Ca5LaCo6N6 (space group C222); DFT (r2SCAN); shear modulus: 53 GPa; Young's modulus: 136 GPa
cubic AlRuMnHf3O (space group No. 216); DFT (r2SCAN); shear modulus: 103 GPa; Young's modulus: 255 GPa
hexagonal CoYGe (space group No. 189); DFT (r2SCAN); shear modulus: 62 GPa; Young's modulus: 152 GPa
trigonal Mo2AlFeNa2O10 (space group No. 156); r2SCAN+U; shear modulus: 32 GPa; Young's modulus: 85 GPa
rhombohedral MgBa6F14 (space group No. 148); DFT (r2SCAN); shear modulus: 23 GPa; Young's modulus: 62 GPa
trigonal Th2SbON (space group No. 156); r2SCAN+rVV10; shear modulus: 66 GPa; Young's modulus: 168 GPa
rhombohedral In2BaGe2As2 (space group No. 166); r2SCAN+rVV10; shear modulus: 35 GPa; Young's modulus: 87 GPa
tetragonal Fe2MnV4 (space group No. 123); DFT (r2SCAN); shear modulus: 89 GPa; Young's modulus: 205 GPa
triclinic Ga2SrGeSiO8 (space group No. 2); DFT (r2SCAN); shear modulus: 21 GPa; Young's modulus: 59 GPa
tetragonal Mn5SiB2 (space group No. 140); DFT (r2SCAN); shear modulus: 135 GPa; Young's modulus: 318 GPa
tetragonal Ti2Hf2ScAuSrBa5O18 (space group No. 119); DFT (r2SCAN); shear modulus: 101 GPa; Young's modulus: 252 GPa
GdTa3O9 (space group P21/m); DFT (r2SCAN); shear modulus: 93 GPa; Young's modulus: 230 GPa
triclinic GeMoO4 (space group No. 2); DFT (r2SCAN); shear modulus: 140 GPa; Young's modulus: 353 GPa
monoclinic BaCs2I4 (space group No. 5); DFT (r2SCAN); shear modulus: 6 GPa; Young's modulus: 15 GPa
tetragonal aluminium nitride (AlN) (space group No. 136); DFT (r2SCAN); shear modulus: 109 GPa; Young's modulus: 276 GPa; vs lab value: AlN (P63mc): shear modulus 131 GPa; AlN (phase not stated): Young's modulus 310 GPa (ceramic, liquid-phase sintered)
rhombohedral AlNb2Ti (space group No. 166); DFT (r2SCAN); shear modulus: 42.6 GPa; Young's modulus: 117 GPa
cubic Pd7Mn (space group No. 225); DFT (r2SCAN); shear modulus: 57 GPa; Young's modulus: 155 GPa
Nb2VO3 (space group P4/mmm); DFT (r2SCAN); shear modulus: 142 GPa; Young's modulus: 354 GPa
tetragonal Al2Mn3ReGe2 (space group No. 115); DFT (r2SCAN); shear modulus: 66 GPa; Young's modulus: 170 GPa
tetragonal SnMn4 (space group No. 87); DFT (r2SCAN); shear modulus: 44 GPa; Young's modulus: 110 GPa
triclinic Ni2O2·H2O (space group No. 2); r2SCAN+U+rVV10; shear modulus: 46 GPa; Young's modulus: 117 GPa
tetragonal Zn3Pd2Co (space group No. 123); DFT (PBEsol); shear modulus: 65 GPa; Young's modulus: 174 GPa
Mn2BeAs2 (space group P42/nmc); DFT (r2SCAN); shear modulus: 43 GPa; Young's modulus: 105 GPa
orthorhombic PbGe2O6 (space group No. 60); DFT (r2SCAN); shear modulus: 89 GPa; Young's modulus: 231 GPa
tetragonal Cu2Pd2Mn4N (space group No. 139); DFT (r2SCAN); shear modulus: 64 GPa; Young's modulus: 167 GPa
KNaTc2O6 (space group Fm-3m); DFT (r2SCAN); shear modulus: 114 GPa; Young's modulus: 289 GPa
orthorhombic MoAlSiO5 (space group No. 26); DFT (r2SCAN); shear modulus: 64 GPa; Young's modulus: 168 GPa
luzonite-type InGa3P4 (space group P-43m); DFT (r2SCAN); shear modulus: 50 GPa; Young's modulus: 124 GPa
tetragonal Mn2Zn4Ba2As2Te5 (space group No. 119); r2SCAN+rVV10; shear modulus: 24 GPa; Young's modulus: 63 GPa
monoclinic calcium orthosilicate (Ca2SiO4) (space group No. 7); DFT (r2SCAN); shear modulus: 20 GPa; Young's modulus: 52 GPa; vs lab value: Ca2SiO4 (phase not stated): Young's modulus 140 GPa
trigonal GaAgPo2 (space group No. 156); r2SCAN+rVV10; shear modulus: 6 GPa; Young's modulus: 18 GPa
orthorhombic SrNaP (space group No. 62); DFT (r2SCAN); shear modulus: 29 GPa; Young's modulus: 69 GPa